Computed values

HSE06 hybrid DFT run on monoclinic TiMgDy2O6 (P21/c, #14) (remark: 4f levels left out) finished: calculated smallest direct gap = 5.15 eV
r2SCAN meta-GGA run on tetragonal SnBeAg2S4 (I-4, #82) finished: volumetric mass density = 4.61 g/cm³, energy relative to competing phases = 1 meV/atom
r2SCAN meta-GGA run on rhombohedral Sc8C3N (R-3m, #166), (01-15) surface finished: surface formation energy = 1.42 J m-2
Boltzmann equation in r2SCAN run on rhombohedral Ga2Zn3O6 (R3m, #160) finished: wave-like tunneling fraction of the lattice thermal conductivity at 300 K calculated with r2SCAN = 3.38 %, κph anisotropy ratio (max/min, 300 K, r2SCAN-BTE) = 1.17, r2SCAN BTE phonon thermal conductivity κph in the direction of poorest heat conduction at 300 K = 9.34 W/mK, average frequency-normalised phonon broadening at 300 K at the r2SCAN level = 2.8 %, r2SCAN BTE lattice thermal conductivity at 300 K, averaged over x, y and z = 10.42 W/mK